r2SCAN+rVV10//rev-vdW-DF2 gives the reaction MoH2Cp2* → MoHCp2* + H* on Mo(321) (remark: the same calculation in rev-vdW-DF2 missed its lab check; an adsorbate's ring lies on the surface, and has nearly left its metal; the barrier may be too low, as DFT didn't follow the whole path; it probably has a faster way to split) an activation barrier from the adsorbed reactant of 0.06 eV.

RPBE//rev-vdW-DF2 predicts that the reaction Ru(CH2CHCHCH2)(PhEt)* → Ru(cyclo[C(CHCH3)CHCHCHCHCH])(CH2CHCHCH2)* + H* on Ru(0001) precovered with 7.5 H per nm² (1.59 nm² cell, PhEt: ethylbenzene) (remark: a bond is so stretched that an adsorbate may be little more than its pieces) has an activation barrier from the adsorbed reactant of 0.68 eV.